{"compound": "AlPtO₄", "space_group": "I4₁md", "method": "PBE0", "largest atomic magnetic moment [Bohr magnetons]": 0.31, "magnetization [T]": 0.20, "energy of the lowest non-ferromagnetic order relative to the ferromagnetic state [meV per magnetic atom]": 26}
{"compound": "CoCu₆O₈Cl", "space_group": "Fm3̄m", "method": "r2SCAN+U", "largest atomic magnetic moment [Bohr magnetons]": 2.60, "magnetization [T]": 0.00, "unsigned degree of spin polarisation at EF [%]": 100, "energy of the lowest non-ferromagnetic order relative to the ferromagnetic state [meV per magnetic atom]": -21}
{"compound": "AlFe₂YSr₂O₇", "space_group": "Ima2", "method": "r2SCAN+U", "largest atomic magnetic moment [Bohr magnetons]": 3.28, "magnetization [T]": 0.00, "energy of the lowest non-ferromagnetic order relative to the ferromagnetic state [meV per magnetic atom]": -52}
{"compound": "Fe₃Ca₈N₈", "space_group": "C2/m", "method": "r2SCAN meta-GGA", "largest atomic magnetic moment [Bohr magnetons]": 2.45, "magnetization [T]": 0.08, "unsigned degree of spin polarisation at EF [%]": 100, "energy of the lowest non-ferromagnetic order relative to the ferromagnetic state [meV per magnetic atom]": -14}